1. sodium diselenide (space group P63/mmc), selenium-site arsenic, on 1 of 16 sublattice sites: GGA-PBEsol substitutional energy 1.54 eV
2. AlSiCN (space group P3m1), silicon-site tin, on 1 of 18 sublattice sites: DFT-LDA (remark: doubtful: it includes the strain energy of another functional's geometry) substitutional energy 3.29 eV
3. NbCrN (space group P4/nmm), Se substituting for N, 1 in 8: r²SCAN substitutional energy 4.15 eV
4. greenockite (cadmium sulfide), cadmium-site lutetium, on 1 of 18 sublattice sites: r²SCAN (remark: doubtful) substitutional energy -1.73 eV
5. ditungsten trinitride (space group Cm), tungsten-site manganese (site 1 of 3), on 1 of 12 sublattice sites: r²SCAN substitutional energy 1.94 eV
6. Mg13Ag2 (space group P-1), silver-site indium, on 1 of 6 sublattice sites: GGA-PBEsol substitutional energy 0.21 eV
7. Pt2CuAl3 (space group P-4m2), aluminum-site lead (next to 4 Pt), on 1 of 12 sublattice sites: r²SCAN+rVV10 (remark: doubtful: it includes the strain energy of another functional's geometry) substitutional energy 1.97 eV
8. Sr2Rh2Ga3 (space group C2/m), rhodium-site ruthenium, on 1 of 8 sublattice sites: DFT-LDA (remark: doubtful: it includes the strain energy of another functional's geometry) substitutional energy 1.13 eV